We ran GFN1-xTB (tight binding) on HfGeSi4N8 (Pm) (+2.4% (001) biaxial strain) and found that its atomic volume is 12.5 Å^3/atom.
When La2ScBiO6 (Fm-3m) is calculated with PBEsol, the atomic volume is 15.1 Å^3/atom.
When GeSi7 (Pmm2) (at 3 GPa) is calculated with GFN1-xTB (tight binding), the atomic volume is 21.6 Å^3/atom.
We ran rigid-ion Morse (force field) on Ba3TiO5 (I4/mcm) (-0.5% (110) biaxial strain) and found that its atomic volume is 17.9 Å^3/atom.
When GeHf3O8 (C2) is calculated with PBE, the atomic volume is 27.9 Å^3/atom.
We ran PBE on Ti2VCN2 (C2/m) (chemically ordered, Immm) and found that its atomic volume is 9.5 Å^3/atom.
We ran PBEsol on ordered TiSi0.75Ge0.25 (P2/m) (uniaxially strained by -0.8% along [001]) and found that its atomic volume is 14.6 Å^3/atom.
When ordered In0.2Ga0.4Al0.4As (Cm) (uniaxially strained by -2% along [010]) is calculated with PBE, the atomic volume is 24.5 Å^3/atom.